Simulation summary

According to PBEsol, CdCoGeNi(110) [No. 99] (8.0 Å film) has an average nearest-neighbor distance ⟨d_NN⟩ of 2.440 angstrom, a film thickness (nucleus to nucleus) of 6.399 angstrom and a minimum atomic pair distance r_min of 2.278 angstrom.

At the PBE+D3(BJ) level, a 2D form of MoSeTe [No. 62] (2 layers) shows an average nearest-neighbor distance ⟨d_NN⟩ of 2.627 angstrom, an out-of-plane distance between the outermost atoms of 10.71 angstrom and an average interlayer spacing of 6.543 angstrom.

According to PBE, Al2AsGa3P4(100) [No. 44] (7.9 Å film) has an average nearest-neighbor distance ⟨d_NN⟩ of 2.364 angstrom, a film thickness (nucleus to nucleus) of 6.636 angstrom and a minimum atomic pair distance r_min of 2.339 angstrom.

According to PBE, the (001) surface of Pd2TeS3 [P21] (6.2 Å film) (remark: doubtful: the cells may differ in a second way, such as a distortion that only some of them made, so their differences needn't come from the stated change) has an average nearest-neighbor distance ⟨d_NN⟩ of 2.339 angstrom, a film thickness (nucleus to nucleus) of 5.239 angstrom and a minimum atomic pair distance r_min of 2.177 angstrom.

According to PBEsol, the (100) surface of Re2Ni4GaAl [C2/m] (7.1 Å film) has an average nearest-neighbor distance ⟨d_NN⟩ of 2.407 angstrom, a film thickness (nucleus to nucleus) of 6.573 angstrom and a minimum atomic pair distance r_min of 2.349 angstrom.

At the PBEsol level, the (11-20) surface of TaMoC2 [P-6m2] (7.4 Å film) shows an average nearest-neighbor distance ⟨d_NN⟩ of 2.101 angstrom, a film thickness (nucleus to nucleus) of 5.769 angstrom and a minimum atomic pair distance r_min of 1.996 angstrom.

According to LDA, AsB3PSb(11-20) [No. 156] (5.1 Å film) has an average nearest-neighbor distance ⟨d_NN⟩ of 1.990 angstrom, a film thickness (nucleus to nucleus) of 4.089 angstrom and a minimum atomic pair distance r_min of 1.882 angstrom.

At the rev-vdW-DF2 level, a 2D form of 1T-PtSe2 [No. 164] (2 layers) shows an average nearest-neighbor distance ⟨d_NN⟩ of 2.524 angstrom and an out-of-plane distance between the outermost atoms of 7.843 angstrom.